Computed values

At the r²SCAN+SOC level, GaNi2Pd (space group P4/mmm, tetragonal) shows a density of states within about 0.2 eV of the Fermi level of 0.634 states/eV per atom, a largest spin moment on one atom of 0.461 μB and a largest orbital moment on one atom, in size of 0.031 μB. According to DFT (LDA), GaInNa2Se4 (space group I-4, tetragonal) has a lowest optical phonon at the zone centre (negative if imaginary) of 46.09 cm⁻¹. According to DFT-PBEsol, In4SbP3 (space group P-43m, cubic) has a mean lattice thermal conductivity at 300 K of 17.19 W/(m K) and a mean lattice thermal conductivity at 300 K with a single isotope of each element of 17.27 W/(m K). According to DFT-r2SCAN, HfY2MgO6 (space group R-3, rhombohedral) has a volume of 12.4 Å³ per atom. At the optB86b-vdW level, AlIn2P2As (space group P-3m1, trigonal) shows a density of states within about 0.2 eV of the Fermi level of 0.452 states/eV per atom. According to DFT (LDA), MgScAu2Si2 (space group P-6m2) has an energy of formation of -0.68 eV per atom. At the DFT-r2SCAN level, SiGe4C (space group P3m1) shows a volume of 18.7 Å³ per atom. According to DFT-PBEsol, La2TeSeH2 (space group P-6m2, hexagonal) has a volume of 20.5 Å³ per atom. According to DFT-HSE06, VW3Hf2C6 (space group P3m1, trigonal) has a volume of 10.6 Å³ per atom. At the DFT-PBEsol level, HfGa2MgO6 (space group R3, rhombohedral) (uniaxial strain ε = +2.4% along [11-20]) shows a volume of 10.6 Å³ per atom. At the DFT-r2SCAN level, B33 HfNi (space group Cmcm) shows a volume of 16.0 Å³ per atom. At the DFT (LDA) level, ZnRh5 (space group P4/mmm, tetragonal) (biaxially strained by +1.6% in the (001) plane) shows a density of states within about 0.2 eV of the Fermi level of 1.246 states/eV per atom, an energy relative to the unstrained cell of 7.449 meV/atom and a mean in-plane stress, positive in tension of 5.262 GPa. According to DFT (LDA), AlTa2C (space group R3m, rhombohedral) (cell parameters taken from V2AlC) has a density of states within about 0.2 eV of the Fermi level of 0.247 states/eV per atom and a mean Fermi velocity of 6.864 10⁵ m/s. According to DFT-r2SCAN, Be7CdS5Se3 (space group P3m1, trigonal) (biaxially strained by +0.5% in the (0001) plane) has a lattice constant a of 3.608 Å, a lattice constant c of 23.82 Å, a density of 3.541 g/cm³, a mean distance to the nearest neighbour of 2.164 Å, a shortest distance from Be to its first shell of neighbours of 2.084 Å and a longest distance from Be to its first shell of neighbours of 2.227 Å. According to GLLB-SC, wurtzite CdSe has a calculated band gap of 1.46 eV. In the lab, CdSe (P63mc) shows a band gap of 1.8 eV (0 K). According to PBE0+SOC, Ba4BiTe2I (space group I4/mmm) has a calculated band gap of 1.22 eV.